{"formula": "monoclinic aluminum iodide", "sg": "P21/c", "xc": "r2SCAN+rVV10", "energy of formation [eV per atom]": -0.7, "experiment": "formation enthalpy = -314.6 kJ/mol (298.15 K)"}
{"formula": "cubic CaHf7As8", "sg": "Fm-3m", "xc": "r2SCAN", "density [g/cm³]": 9.71, "energy above competing phases [meV/atom]": 70, "cohesive energy [eV/atom]": 5.48, "states at Fermi level [per eV per atom]": 0.40}
{"formula": "hexagonal ThPtGe", "sg": "P63/mmc", "xc": "r2SCAN", "computed band gap [eV]": 0.0}
{"formula": "hexagonal ThCuSi", "sg": "P63/mmc", "xc": "r2SCAN", "net moment [μB per atom]": 0.2}
{"formula": "monoclinic CaGe2F6", "sg": "P21/c", "xc": "r2SCAN+rVV10", "volume [Å³ per atom]": 20}
{"formula": "CaCu2SnSe4", "sg": "I222", "xc": "r2SCAN", "net moment [μB per atom]": 0.0}
{"formula": "Ca3Be3W2O12", "sg": "Ia-3d", "xc": "r2SCAN", "net moment [μB per atom]": 0.0}
{"formula": "Cu2FeGaTe4", "sg": "I-4", "xc": "r2SCAN+rVV10", "density [g/cm³]": 5.98, "energy above competing phases [meV/atom]": 55, "cohesive energy [eV/atom]": 3.45}
{"formula": "orthorhombic Ca2HgN", "sg": "Cmcm", "xc": "r2SCAN+rVV10", "width of the clear window above the lowest plasmon [eV]": 0.00, "width of the hyperbolic range of photon energy [eV]": 0.51, "chroma C*": 7, "lightness L*": 65, "redness a*": 7, "yellowness b*": 1}
{"formula": "orthorhombic CsIO2F2", "sg": "Pca21", "xc": "r2SCAN+rVV10", "density [g/cm³]": 4.61, "energy above competing phases [meV/atom]": -15, "cohesive energy [eV/atom]": 3.22}
{"formula": "cubic ordered Hf0.5Ti0.5Os", "sg": "Fm-3m", "xc": "r2SCAN", "volume [Å³ per atom]": 16}
{"formula": "rhombohedral ordered ThSb0.5P0.5", "sg": "R-3m", "xc": "PBEsol", "resistivity at 300 K of a square wire 8 nm wide [μΩ cm]": 49.8}
{"formula": "orthorhombic PrTiN2", "sg": "Pmmn", "xc": "r2SCAN", "density [g/cm³]": 6.58, "energy above competing phases [meV/atom]": 43, "states at Fermi level [per eV per atom]": 0.37}
{"formula": "Mg2Ga", "sg": "P-62m", "xc": "r2SCAN", "computed band gap [eV]": 0.0}
{"formula": "tetragonal HfGeTe", "sg": "P4/nmm", "case": "element: Te", "xc": "PBEsol, harmonic", "lowest optical phonon at Γ (negative if imaginary) by PBEsol [cm⁻¹]": 79, "highest phonon at Γ without the LO shift by PBEsol [cm⁻¹]": 211, "lowest phonon among the waves that double the cell (negative if imaginary) by PBEsol [cm⁻¹]": 48, "most imaginary phonon (negative, or 0 if there is none) by PBEsol [cm⁻¹]": 0, "top of the phonon spectrum by PBEsol [cm⁻¹]": 215, "mean phonon frequency by PBEsol [cm⁻¹]": 140}
{"formula": "tetragonal PbPdF4", "sg": "I4/mcm", "xc": "HSE06", "computed band gap [eV]": 3.0}